DFT results

Formula  Space group  Method  Remark  Enthalpy of formation [eV atom⁻¹]
rhombohedral Sr4Zn3HgO8 (strontium zinc mercury oxide)  R-3m, No. 166  LDA  doubtful: it includes the strain energy of another functional's geometry  -2.2
orthorhombic intermetallic SrNiAl2  Cmcm, No. 63  HSE06  doubtful: it includes the strain energy of another functional's geometry  -0.4
orthorhombic BaRu2Ge2 (barium ruthenium germanide)  Fddd, No. 70  PET-OMat-S (machine-learned potential)  -  -0.4
orthorhombic intermetallic MgRh3In2  Cmmm, No. 65  PBEsol  -  -0.5
tetragonal SSe2Te2Zn5  I-4m2, No. 119  r²SCAN  -  -0.7
orthorhombic ordered Hf0.6Ti0.4C  Immm, No. 71  optB88-vdW  doubtful: it includes the strain energy of another functional's geometry  -1.1
trigonal CsScMnBr6 (cesium scandium manganese bromide)  P312, No. 149  r²SCAN  -  -1.9
tetragonal Cr2Mo3N4Nb2W  I4mm, No. 107  PBEsol  -  -0.6
rhombohedral InBiSe2 (indium bismuth selenide)  R-3m, No. 166  HSE06  doubtful: it includes the strain energy of another functional's geometry  -0.4
orthorhombic Ga2Ge2InLu3Ni  Amm2, No. 38  PBEsol  -  -0.6
cubic Li3TaO4 (lithium tantalum oxide)  I-43m, No. 217  MACE-MPA-0 (machine-learned potential)  -  -2.6
orthorhombic intermetallic Au2ZnAl2  Pmmn, No. 59  PBEsol  -  -0.4
trigonal ZrTiWTe6 (zirconium titanium tungsten telluride)  P312, No. 149  rev-vdW-DF2  -  -0.5
Nb2W4PtAl  Pm  BEEF-vdW  -  -0.1
CuNiO2  I4122  PBEsol  -  -0.7
In4AsNSb2  Pm  PET-OMat-S (machine-learned potential)  -  0.0